Simulation summary

crystal & symmetry & system & method & mean nearest-neighbor separation [Å] & distance between the top and bottom atomic planes of the slab [Å] & minimum atomic pair distance r$_{min}$ [Å] \\
\hline
ordered Ta$_{0.5}$Nb$_{0.5}$N(100) surface & Imm2 & 8.7 Å thick layer & PBEsol & 2.106 & 7.072 & 1.977 \\